Computed values

Q: What does r²SCAN give for AlPO4 (space group Ima2)?
A: The distance to the convex hull is 19 meV per atom, the cohesion energy is 5.90 eV/atom and the crystal density is 1.87 g/cm³.
Measurements on AlPO4 (phase not stated) find a density of 2.59 g/cm³ (288 to 298 K).